Simulation summary

## amorphous gallium-zinc oxide (1:1 Ga:Zn), O atom (bonded to 2 Ga and 1 Zn; to 3 Ga and 1 Zn without the defect; 3.05 Å from the defect) at an O vacancy (charge 0; the missing O was bonded to 2 Ga and 1 Zn; nearest metals Ga at 1.2 Å, Ga at 1.7 Å, Zn at 2.7 Å, Ga at 3.1 Å and Zn at 3.3 Å)
r²SCAN results
remark: such values missed their lab check; a learned potential made the glass
oxygen-17 quadrupolar coupling C_Q: 4.23 MHz
quadrupolar asymmetry: 0.61

## monolayer H-WTe2 on a polar monolayer of CuInP2S6, √3×√3 on 1×1 cells, rotated by 30°, the polar layer strained to fit, the polar layer's dipole towards H-WTe2, which lies on its side with the Cu
rev-vdW-DF2 results
remark: not checked against measurements
E_VBM − E_vac (top side): -4.918 eV
CBM vs. vacuum (top surface): -4.149 eV

## clean (110) surface of molybdenum, band of the bend of CH bonded to two C and Mo (mixed with the C-C stretch of CH bonded to two C and Mo; the higher in wavenumber of 2 such; one mode per cell) at the reacting site after the step RuCp2 → Ru(C5H5)* + C5H5*, supercell cross-section 1.1 nm²
rev-vdW-DF2 results
remark: not checked against measurements; the product may have lower forms
per-cell infrared absorption intensity for light polarized normal to the surface: 0.0 km/mol

## layered hexagonal AlN co-doped with 12.5 cat% Li and 12.5 cat% P, held flat, zero pressure, one Al36Li6P6N48 SQS
r2SCAN+rVV10 results
remark: not checked against measurements
lattice parameter a: 3.285 Å
lattice parameter c: 4.105 Å

## c-Si, substitutional tin next to substitutional sulfur (Sn_Si–S_Si), charge-state-specific ground-state geometry
DD-r2SCAN results
(2+/1+) double donor level above the valence band: 0.51 eV
d(E_T − E_V)/dp, +2/+1 level: -2 meV/GPa
shift per unit pressure of the (+2/+1) trap depth measured from the conduction band edge, E_C − E_T: -15 meV/GPa

## amorphous indium-zinc oxide (1:2 In:Zn), Zn atom (bonded to 4 O; 1.99 Å from the defect) at an O vacancy (charge +2; the missing O was bonded to 2 In and 2 Zn; nearest metals Zn at 1.9 Å, In at 1.9 Å, Zn at 2.0 Å, In at 2.5 Å and Zn at 3.0 Å)
HSE06 on r2SCAN geometries results
remark: such values missed their lab check; a learned potential made the glass
nuclear quadrupole coupling constant C_Q of ⁶⁷Zn: 21.8 MHz

## gas-phase reaction In(OAc)3 → In(OAc)2 + OAc
a collision-limit estimate on ωB97M(2)//PBE0-D3(BJ) results
remark: not checked against measurements
log10(k∞,max/s⁻¹) at 200 °C: -24.9
log10(k∞,max/s⁻¹) at 300 °C: -17.0
log10(k∞,max/s⁻¹) at 400 °C: -11.4

## aqueous-phase reaction of [Pb(H3SiO4)(H2O)3]⁺ with H3SiO4⁻ giving [Pb(H3SiO4)2(H2O)2] + H2O, ligand, in any protonation state: silicate
DLPNO-CCSD(T)/CBS//B3LYP-D4 plus ωB97M-V/SMD solvation with no outer waters results
remark: the same calculation in ωB97M-V/SMD missed its lab check; the method's mean absolute error on like measurements is 9.5 log units
log10 of the association constant at 25 °C: 9.3

## Ge(111) with a monolayer of H (one on each outermost Ge atom), etch step (*Ge)GeH2F + H2O(g) → *GeH + GeH2F(OH)(g) (H2O breaking the last Ge-Ge back bond), supercell cross-section 1.25 nm²
HSE06-D3(BJ)//r2SCAN+rVV10 results
remark: its k-points omit Γ, so the gap may be too wide
lowest unoccupied orbital energy ε_LUMO of the slab relative to E_vac (post-step, any volatile product removed): -3.06 eV

## bare monoclinic HfO2(-111), ordered monolayer of the carboxylic acid C12H25NO2 (R-COOH → RCOO* + H*, R = 11-aminoundecyl, H* on a surface anion), 4.58 molecules per nm², 2 per cell
optB88-vdW on rev-vdW-DF2 geometries results
remark: not checked against measurements
grafting energy per molecule from the vapour onto the ungrafted surface (favourable when negative): -3.54 eV

## α-cristobalite-type SiO2(101) with a surface OCH3 concentration of 4.9 × 10¹⁸ m⁻², C atom (in C2H5S; bonded to 2 H, C and S) of reacted EtSH (split into C3H8S (with CH3 from the slab, with no bond to the surface) and H (on O)), adsorbed at a surface density of 0.61 × 10¹⁴ per cm²
PBEsol ΔSCF on r2SCAN+rVV10 geometries results
remark: its lab check passed, but had no case like this; other products may be lower
C 1s binding energy (referenced to the vacuum level of the adsorbate-free surface, calibrated to one measured line): 290.38 eV

## reaction of InHCl2 with H2 to form InH2Cl and HCl in the gas phase
transition-state theory with Eckart tunneling on ωB97M-V//ωB97X-D3(BJ) results
remark: this method missed its lab check on rates
log10(k_∞/cm³ molecule⁻¹ s⁻¹) at 100 °C: -29.4
log10(k_∞/cm³ molecule⁻¹ s⁻¹) at 200 °C: -25.7
log10(k_∞/cm³ molecule⁻¹ s⁻¹) at 300 °C: -23.2
log10(k_∞/cm³ molecule⁻¹ s⁻¹) at 400 °C: -21.5

## amorphous gallium-zinc oxide (1:2 Ga:Zn), O atom (bonded to 2 Ga and 1 Zn; 3.57 Å from the defect) at interstitial H (charge -1; as H on metal; nearest metals Zn at 1.6 Å, Ga at 2.9 Å, Zn at 3.0 Å, Zn at 3.2 Å and Ga at 3.4 Å)
HSE06 on r2SCAN geometries results
remark: such values missed their lab check; a learned potential made the glass; usually not the lowest form at this charge
oxygen-17 quadrupolar coupling C_Q: 6.09 MHz

## w-AlN, hydrogen interstitial defect next to titanium substituting for aluminum (H_i–Ti_Al), total magnetization (μB): 1 for q = +1, 0 for q = 0, metastable minimum for q = +1
HSE results
remark: one charge is never the lowest (negative U); such values missed their lab check
E(q = +1, R_eq of q = 0) − E(q = +1, R_eq of q = +1): 0.95 eV
Huang-Rhys parameter for charge state +1, from the relaxed geometry of charge state 0: 14
1D effective phonon energy ħΩ, charge +1, +1/0 CCD: 64 meV
E(q = 0, R_eq of q = +1) − E(q = 0, R_eq of q = 0): 1.24 eV
Huang-Rhys parameter for charge state 0, from the relaxed geometry of charge state +1: 16
1D effective phonon energy ħΩ, charge 0, +1/0 CCD: 75 meV

## InGaZnO4 (space group P2/m, no. 10), tungsten substituting for gallium (W_Ga), Ga/Zn order: rows, defect charge: +2, electron spin S: 1/2, approx. point group: Cs
r2SCAN on HSE06 geometries results
remark: sensitive to the k-mesh
total spin population on the Ga atoms: 0.03 electrons
total spin population on the In atoms: 0.01 electrons
total spin population on the O atoms: 0.26 electrons
total spin population on the W atoms: 0.69 electrons
total spin population on the Zn atoms: 0.00 electrons

## otherwise clean InP(111)A-2x2, reaction H2(g) + CH3* → H* + CH4(g) (exchange with a surface group; the molecule's H atom bonds to the surface group's C atom, and the rest of the molecule stays on the surface) at a surface In atom, H on an adjacent P, 1.80 nm² surface cell
RPBE//r2SCAN+rVV10 results
remark: not checked against measurements
activation barrier relative to the adsorbed state: 1.39 eV
transition state energy with respect to the isolated reactants: 1.42 eV
energy barrier of the reverse surface reaction, from adsorbed products: 1.86 eV
overall barrier height, largest energy difference between any state and a later, higher one, counting desorption: 1.42 eV